Q: What does SevenNet-l3i5 (machine-learned potential) give for MgFeO2 in Pmmm (remark: doubtful)?
A: The max. Γ phonon freq. (computed cell) is 492.4 cm-1.

Task: estimate the r2SCAN+D3(BJ) result for CF4 in C2/c (at 2 GPa) (remark: without LO-TO splitting).
Answer: highest phonon wavenumber at q = 0 (without LO–TO splitting) 1302 cm-1